r²SCAN gives glide on (111) with slip vector 1/6[11-2] in Ir in Fm-3m (3% tensile strain normal to the plane, including the work done against the constant normal stress) a length of the slip vector, b of 1.570 angstrom. r²SCAN gives glide on (111) with slip vector 1/2[1-10] in CoSi2 in Fm-3m (interplanar spacing 1.53 Å at the slip plane) a length of the slip vector, b of 3.759 angstrom. r²SCAN gives [001](100) slip in Ta in Im-3m a length of the slip vector, b of 3.305 angstrom. r²SCAN gives glide on (111) with slip vector 1/6[11-2] in GaP in F-43m (twinning-type slip in the glide set, adjacent to an intrinsic stacking fault) a length of the slip vector, b of 2.226 angstrom. r²SCAN predicts that slip by 1/3[11-20] on (0001) in TiB2 in P6/mmm (between atomic planes 1.61 Å apart) has a length of the slip vector, b of 3.025 angstrom. r²SCAN predicts that slip by 1/6[11-2] on (111) in AlSb in F-43m (in the glide set, with 10×10²⁰ free holes per cm³) has a length of the slip vector, b of 2.522 angstrom. r²SCAN gives slip by [10-1] on (010) in HfSi2 in Cmcm (between atomic planes 1.55 Å apart, axes c < a < b) a length of the slip vector, b of 5.160 angstrom. r²SCAN gives slip by 1/3[-12-10] on (10-10) in Re in P63/mmc (under 2% tensile biaxial strain in the plane) a length of the slip vector, b of 2.814 angstrom. r²SCAN predicts that glide on (001) with slip vector 1/2[110] in Pt3Ti in Pm-3m (interplanar spacing 1.96 Å at the slip plane) has a length of the slip vector, b of 2.773 angstrom. r²SCAN gives glide on (0001) with slip vector 1/3[-1100] in SiC in P6_3mc (4H polytype, glide set, p = 2×10²⁰ cm⁻³ (free holes)) a length of the slip vector, b of 1.777 angstrom. r²SCAN gives glide on (0001) with slip vector 1/3[11-20] in NbSi2 in P6_222 (interplanar spacing 2.19 Å at the slip plane) a length of the slip vector, b of 4.794 angstrom. r²SCAN predicts that glide on (111) with slip vector 1/2[1-10] in BeSe in F-43m (on the shuffle plane) has a length of the slip vector, b of 3.651 angstrom. r²SCAN predicts that slip by 1/3[2-1-10] on (01-12) in AuSn in P63/mmc (between atomic planes 1.50 Å apart) has a length of the slip vector, b of 4.354 angstrom. r²SCAN gives glide on (111) with slip vector 1/6[11-2] in Ni3Ga in Pm-3m (interplanar spacing 2.04 Å at the slip plane) a length of the slip vector, b of 1.443 angstrom. r²SCAN gives [100](001) slip in RhSi in P2_13 (interplanar spacing 1.43 Å at the slip plane) a length of the slip vector, b of 4.683 angstrom. r²SCAN gives slip by 1/2[1-10] on (111) in C in Fd-3m (in the shuffle set, with 10×10²⁰ free holes per cm³) a length of the slip vector, b of 2.517 angstrom.